TaWMo2Se8 (space group Pmm2) by r2SCAN+D3(BJ) => mean density of states in a window of roughly ±0.4 eV centred on E$_{F}$ 0.225 states/eV per atom
Ni$_{3}$Ag$_{3}$Sn$_{2}$ (space group Pmm2, #25), (010) biaxial strain, ε = +1% by DFT (PBEsol) => mean density of states in a window of roughly ±0.2 eV centred on E$_{F}$ 0.612 states/eV per atom, strain-induced change in total energy 1.508 meV atom⁻¹, average in-plane stress (tensile positive) 1.618 GPa
La$_{5}$Mn$_{3}$In$_{2}$ (space group I2$_{1}$3, #199) by DFT (PBE) => a 10.35 Å
ferroelectric orthorhombic ZrO$_{2}$, (001) biaxial strain, ε = -0.5% by DFT (PBEsol) => lowest q = 0 optical phonon frequency ν$_{opt}$ (minus sign if imaginary) 125.0 cm-1, average ε$_{∞}$ 5.524, long-wavelength refractive index n$_{∞}$ averaged over polarisation directions 2.350; vs expt.: unstrained ZrO2 (phase not stated): electronic permittivity 4.8 (from refractive index squared), refractive index 2.13